* lone tantalum adatom on suspended monolayer 1H-MoTe2 with one oxygen dopant replacing an Te atom of the upper face, TS for passing through the sheet: r²SCAN+rVV10 (remark: the top is a crossing of two electronic states; the path crosses beside the opening) z (mid-plane of the sheet = 0) -2.94 Å, QTAIM charge of Ta 0.83 e, r_min(Ta–Te) 2.59 Å, r_min(Ta–Mo) 2.90 Å, E_def of the sheet 1.09 eV
* amorphous InGaO_x (In/Ga = 2/1), In atom (bonded to 5 O; to 6 O without the defect; 2.28 Å from the defect) at an O vacancy (charge 0; the missing O was bonded to 4 In; nearest metals In at 1.8 Å, In at 2.1 Å, In at 2.3 Å, In at 2.7 Å and Ga at 3.7 Å): LAK on r²SCAN geometries (remark: such values missed their lab check, which had only other elements; a learned potential made the glass) ¹¹⁵In NQCC (C_Q) 181 MHz
* beta-Si3N4, Ta_{Si}, charge -1, atom: Ta with 5 N at 1.95 to 2.67 Å, part of the defect: HSE06 ΔSCF on r²SCAN geometries (remark: such values missed their lab check, which had only other elements; the ground state's spin is unsure; the frozen core may make Ta's shifts 10 to 20% too large) Ta 4f BE shift referenced to the tantalum-on-silicon defect with charge +1 -3.28 eV
* hydroxylated monoclinic HfO2(-111) surface (2.3 terminal OH/nm², 2.3 bridging OH/nm²), surface Hf atom (bonded to 6 O, and to O of the adsorbate; 1.6 Å below the adsorbate-free surface's top heavy atom; one of 3 alike) beside intact adsorbed Co(CO)3(NO), coverage 0.76 × 10¹⁴ cm⁻²: r²SCAN ΔSCF on r²SCAN+rVV10 geometries (remark: its lab check passed, but had no case like this; a bond of the surface opens; less sure for a transition metal in a compound) EB(Hf 4f7/2) − EB(substrate Hf 4f7/2) 0.18 eV, Hf 4f7/2 initial-state shift vs. the substrate line 0.14 eV, relaxation contribution to the Hf 4f7/2 chemical shift with respect to the substrate peak 0.04 eV
* reaction Co(Me-amd)2* → Co(Me-amd)* + Me-amd* on Co/Si-terminated CoSi(100) precovered with 2.6 N(CH3)2 per nm², 1.56 nm² cell, Me-amd: N,N'-dimethylacetamidinate: optB88-vdW//rev-vdW-DF2 (remark: the same calculation in rev-vdW-DF2 missed its lab check on clean surfaces' barriers; a lower path may have been missed; DFT didn't follow the whole path) activation energy (Ea) relative to the adsorbed reactant state 0.26 eV, Ea,app (from the gas-phase reactant) -2.63 eV
* Cu_Ir substitutional defect at the coincidence-site interface of IrAl(110) and Ta-terminated WC-structured TaN(0001), 1 solute per 1.14 nm², 9:16 surface unit cell match, twist angle 5.9°, TaN strain -0.4% and -4.2%: DFT-PBEsol (remark: the same calculation in r2SCAN missed its lab check; an idealized interface, with no sites tried inside the TaN; the conductor would break within itself first) solute-induced change in the work of separation per solute atom in the Rice-Wang model, solute on the IrAl side after fracture (negative = embrittling) -0.61 eV
* Mo (Im-3m), cleavage through a sheet of interstitial C in the (100) plane, 2.52 C per nm² or 1 per 4 primitive cells of the plane, neutral cell, cut between atomic planes 1.58 Å apart: r²SCAN+rVV10 on r²SCAN geometries (remark: not checked against measurements; r2SCAN probably overstates the clean faces' magnetism) E_seg per C atom (bulk → relaxed cleavage surface, negative values weaken cohesion) -2.58 eV, relative change in relaxed W_sep vs. the pure crystal -13.9 %, relaxed work of separation W_sep (both surfaces combined) 6.44 J/m^2
* diamond-cubic Ge, V_{Ge}–B_{Ge}, net spin moment: 0 μB for charge -1, 1 μB for charge -2: DFT-HSE06 (remark: the spin is unsure; the pair isn't bound at some charges; depends on the cell's size; such values missed their lab check) ΔE_rel at q = -1, initial geometry q = -2 0.06 eV, Huang–Rhys factor in charge state -1, starting from the geometry of charge state -2 6.5, energy of the effective phonon mode at charge -1, 1D configuration coordinate for the -1/-2 transition 9 meV, ΔE_rel at q = -2, initial geometry q = -1 0.09 eV, Huang–Rhys factor in charge state -2, starting from the geometry of charge state -1 10, energy of the effective phonon mode at charge -2, 1D configuration coordinate for the -1/-2 transition 9 meV
* the reaction CoH(PF3)4(g) + Si2H6(g) → CoSi2(s) + 4 PF3(g) + 7/2 H2(g): ωB97M(2) with measured sublimation enthalpies and rev-vdW-DF2's formation energy of the solid (remark: the same calculation in ωB97M-V missed its lab check) enthalpy of reaction at 298 K 2.09 eV
* amorphous GaZnO_x (Ga/Zn = 1/2), Zn atom (bonded to 4 O; 3.84 Å from the defect) at an O vacancy holding one H (charge -1; as H on metal; the missing O was bonded to 1 Ga and 2 Zn; nearest metals Zn at 1.3 Å, Zn at 2.0 Å, Ga at 2.7 Å, Ga at 3.2 Å and Ga at 3.4 Å): LAK on r²SCAN geometries (remark: such values missed their lab check; a learned potential made the glass; metals trap two of the electrons, and in HSE06 such forms are almost never as stable as charge +1) ⁶⁷Zn quadrupolar coupling constant C_Q 27.2 MHz
* w-AlN, Sc_{Al}–Be_{Al}, charge +1, spin 1, about C1 symmetry, nucleus: Al with 4 N at 1.87 to 1.89 Å, 1.89 Å from the atom with the most spin: r²SCAN on HSE06 geometries (remark: the isotropic part lacks core polarization) a_iso(²⁷Al) -13.6 MHz, ²⁷Al dipolar hyperfine coupling b (A∥ = a_iso + 2b) 0.40 MHz
* OH-terminated β-Ga2O3(010) with 5.8 terminal and 5.8 bridging hydroxyls per nm², C atom (in C2H3O2; bonded to 2 O and C) of the adsorbed product of the step OH* + AcOH → OAc* + H2O, coverage 0.73 × 10¹⁴ cm⁻²: HSE06 ΔSCF on r²SCAN+rVV10 geometries (remark: not checked against measurements; the product may have lower forms; less sure, as electrons probably drifted into a level that the hole pulls down) C 1s CLS vs. the C site with 2 O and one C as bonded neighbors in gas-phase AcOH -1.35 eV
* the gas-phase ligand exchange Rh(CH3)F5 + Al(CH3)3 → Rh(CH3)2F4 + Al(CH3)2F: ωB97X-D3(BJ) R_Al–C (reacting bond in reactant 2) 1.96 Å, MBO(Al–C) for the reacting bond in the second reactant 1.05, Al Hirshfeld charge (reactant 2) 0.59 e
* zinc-blende SiC, Co_{Si}, 3C polytype, charge 0, spin 1/2, about Cs symmetry, nucleus: C with 3 Si at 1.85 to 1.86 Å and 1 Co at 1.94 Å, 1.94 Å from the atom with the most spin: DFT-HSE06 ¹³C isotropic hyperfine parameter a_iso 28.0 MHz, b(¹³C) (where A∥ = a + 2b) 12.4 MHz, Voronoi spin population of the atom 0.096 electrons, s contribution to the site's PAW-sphere spin magnetisation 0.005 electrons, atomic p spin population ρp (PAW sphere) 0.040 electrons
* interstitial hydrogen in amorphous indium tin oxide (In:Sn = 5:1), 155-atom model no. 5, EF = E_CBM, chemical potential from ½H2: DFT-HSE06 (remark: a learned potential made the glass; not checked against measurements) E_form (q = +1, most stable site) -1.70 eV, defect formation energy at the lowest-energy site (q = -1, only the hydride counted for q = -1) 1.57 eV, energy of formation at the most favourable site as a hydroxyl group with two neighbouring trapped electrons (charge -1) 0.85 eV
* gas-phase ligand exchange Sn(N(CH3)2)4 + Zn(C2H5)2 → Sn(N(CH3)2)3(C2H5) + Zn(N(CH3)2)(C2H5): ωB97X-D3(BJ) ΔS_rxn at 298 K and 1 bar 28.4 J/(mol K), reaction zero-point energy change ΔE_ZPE 0.4 kJ/mol
* ScCp2Cl adsorbed on Al/Sc-terminated Al3Sc(111) precovered with 15.3 Al per nm², slab area 2.03 × 10⁻¹⁴ cm² per cell: optB88-vdW//rev-vdW-DF2 (remark: the same calculation in rev-vdW-DF2 missed its lab check on clean surfaces; the surface itself rearranges; the layer rearranges into a higher form than its reference, and a lower one may exist; it binds differently on the clean surface) coverage-induced change in adsorption energy from the clean surface (positive if weaker) -0.41 eV
* bare GaAs(110), surface As atom (bonded to 2 Ga, and to O of the adsorbate; 0.2 Å above the adsorbate-free surface's top heavy atom) beside intact adsorbed RuO4, coverage 0.74 per nm²: r²SCAN ΔSCF on r²SCAN+rVV10 geometries (remark: its lab check passed, but had no case like this; partly dissociated, with a bond stretched by over 18%; a bond of the surface opens) EB(As 3d5/2) − EB(substrate As 3d5/2) 0.50 eV, As 3d5/2 initial-state shift vs. the substrate line 0.39 eV, relaxation contribution to the As 3d5/2 chemical shift with respect to the substrate peak 0.11 eV
* Ta (Im-3m, no. 229), Sb diffusion via vacancies, occupying the Ta lattice site, associated with a missing Ta atom: PBEsol on r²SCAN geometries (remark: the same calculation in r2SCAN missed its lab check on differences between solutes) activation energy of diffusion with equilibrium vacancies 3.78 eV, Q at fixed vacancy concentration 0.51 eV
* interstitial C at the metastable form of the coincidence interface of Si-terminated NiSi2(111) with O-terminated α-quartz SiO2(0001), 1 solute per 0.88 nm², 7:4 surface unit cell match, twist angle 19.1°, SiO2 strain 2.4% and 2.4%: DFT-r2SCAN (remark: this method missed its lab check; an idealized interface, with no sites tried inside the SiO2; the partner has distorted; the clean interface may be only metastable; the conductor would break within itself first; the fracture surfaces are metastable; the bare oxygen-rich face may have a lower form) solute-induced change in the work of separation per solute atom in the Rice-Wang model, solute on the NiSi2 side after fracture (negative = embrittling) -0.42 eV, change in interfacial work of separation ΔW_sep per area, solute on the NiSi2 side after fracture -0.08 J/m^2
* h-BN (P6_3/mmc, no. 194), B_{N}, at the measured lattice, charge +1, spin 1/2, about C1 symmetry, nucleus: B with 3 N at 1.44 to 1.47 Å, 4.14 Å from the atom with the most spin: DFT-HSE06 (remark: the state is in doubt; in a test radical the isotropic part was over 25% off the all-electron value) smallest-magnitude ¹¹B A-tensor principal component 6.41 MHz, ¹¹B principal hyperfine component A2 (intermediate in magnitude) 6.86 MHz, ¹¹B principal hyperfine component Azz (largest in magnitude) 11.1 MHz, core-polarization correction to the ¹¹B Fermi-contact hyperfine coupling -0.97 MHz
* MoSi2 (I4/mmm, no. 139), H_{i} migration, without tunneling correction, fastest direction, parallel to the (001) plane: PBEsol + harmonic transition-state theory on rescaled r²SCAN geometries and vibrations (remark: not checked against measurements) log₁₀[D(100 °C)/(m² s⁻¹)] -12.1, log₁₀[D(400 °C)/(m² s⁻¹)] -9.4, log₁₀[D(800 °C)/(m² s⁻¹)] -8.1, effective activation energy of diffusivity, −kB d(ln D)/d(1/T), at 400 °C 0.45 eV, log10 of the diffusion pre-exponential factor D0 (m²/s) at 400 °C -6.0
* TaN (P-6m2, no. 187), Be diffusion via vacancies, occupying the N lattice site, associated with a missing N atom: optB86b-vdW on r²SCAN geometries (remark: not checked against measurements; activation energies built on it missed their lab check) migration barrier within the (001) plane 3.51 eV, Em (3D), upper bound 5.72 eV, maximum saddle-point energy of the dopant-moving jumps, with the lowest dopant–vacancy pair as zero 0.80 eV
* SnO2 in the amorphous state, reaction Sn-O + H2 → Sn-H + H-O of one molecule with one Sn-O bond, at one typical bond: PBE0-D3(BJ) on r²SCAN+rVV10 geometries (remark: barely checked against measurements; a learned potential made the glass; probably about 0.2 eV too low, to judge by coupled cluster on molecules; the search is unsure in glasses with a metal; reducing the cations instead may be far more favourable; many such bonds gave no path; the attacked bond doesn't fully break) relative TS energy ΔETS (w.r.t. the gas-phase reactant and guest-free glass) 2.13 eV
* amorphous SiO2 slab bearing 4.1 OH per square nanometer of surface, band of the bend of OH bonded to Si (mixed with the Si-O stretch of OH bonded to Si; motion of the slab's own bonds; the 3rd highest in wavenumber of 3 such; 3 modes per cell), computational cell 1.5 nm² in area: r²SCAN+rVV10 (remark: such values missed their lab check in r2SCAN+rVV10; one small patch, and a learned potential made the glass; less sure, as it couples to atoms that were held) harmonic freq. (intensity-weighted avg.) 857 cm^-1
* Si(100)-(2×1) with a monolayer of hydrogen (one H on every dimerized Si), reaction Si-H* + Al(iBu)3 → Si-Al(iBu)2* + isobutane (ligand exchange on a hydrogen-ended surface), simulation box cross-sectional area: 1.18 nm2: r²SCAN+rVV10 shift in the cell's dipole toward the vacuum after the step and purge of any gaseous product, referenced to the pre-step surface 0.22 e Å
* SiHSiH adsorbed on Rh(100): optB88-vdW//rev-vdW-DF2 (remark: the same calculation in rev-vdW-DF2 missed its lab check; an adsorbate has partly split) formation energy (reference species: SiH4(g), H2(g)) -4.75 eV
* α-Al2O3 (R-3c, no. 167), Zr_{Al}–Ca_{Al}, charge +1, spin 1/2, about C1 symmetry, nucleus: Al with 6 O at 1.79 to 2.19 Å, 2.19 Å from the atom with the most spin: DFT-HSE06 (remark: the isotropic part lacks core polarization) a_iso(²⁷Al) -22.6 MHz, ²⁷Al dipolar hyperfine coupling b (A∥ = a_iso + 2b) 0.48 MHz
* reaction Ni(Me-amd)2* → Ni(Me-amd)* + Me-amd* on Al-terminated Ni2Al3(10-11), Me-amd: N,N'-dimethylacetamidinate: harmonic transition-state theory on r²SCAN+rVV10//rev-vdW-DF2 (remark: the same calculation in rev-vdW-DF2 missed its lab check on barriers; no saddle, as the path falls straight to the products) lg(k_fwd/s⁻¹) at 200 °C 11.4, lg(k_fwd/s⁻¹) at 300 °C 11.6, lg(k_fwd/s⁻¹) at 400 °C 11.7, log10 of the site-normalized backward rate constant in s⁻¹ at unit coverages, 300 °C 1.4, common logarithm of the reaction probability per molecule striking the surface from the gas at 300 °C 0.0
* Cd-doped GaSb (F-43m, 5.5×10²⁰ cm⁻³, 3.12% of Ga sites substituted), periodically repeated neutral impurity, at the pure host's r2SCAN+rVV10 lattice constants, SOC not included: TASK on r²SCAN geometries (remark: not checked against measurements) conduction valley offset ΔEL from the band edge (undoped host) 0.225 eV, shift of the L-point conduction band valley relative to EC after doping -0.014 eV, energy of the Δ valley (0.81 of the way from Γ to X) above the conduction band minimum in the undoped host 0.684 eV, change in E_valley − Ec on doping for the conduction valley at k = 0.81 ΓX -0.022 eV
* free-standing α-PbO2-type (Pbcn) GeO2(110) slab with 4 cation layers, Miller indices referred to a 4.3 × 5.3 × 4.8 Å cell, 2 H2O adsorbed per 33 Å² surface cell on each side: r²SCAN+rVV10 (remark: not checked against measurements; sensitive to the arrangement of H) absolute electrostatic potential energy difference between the vacuum regions on either side of the slab 0.00 eV, IP − IP_bare (each from the bulk valence band edge and averaged over both faces) -0.53 eV
* hexagonal GaN, Mn_{Ga}–Mg_{Ga}, charge -1, spin 2, about Cs symmetry, nucleus: Ga with 4 N at 1.95 to 1.96 Å, 3.17 Å from the atom with the most spin, mean of 2 alike: DFT-HSE06 (remark: the isotropic part lacks core polarization) gallium-69 hyperfine parameter along the principal axis of weakest coupling 7.99 MHz, ⁶⁹Ga principal hyperfine coupling constant (second largest in magnitude) 8.20 MHz, ⁶⁹Ga principal hyperfine coupling constant (largest in magnitude) 10.1 MHz